## In₃Ga₅Al₂P₆As₄ (C2)
HSE06 results
formation energy referenced to the I4̄m2 phases of In₄AlP₃As₂ and Ga₄AlP₃As₂: 14.60 meV/atom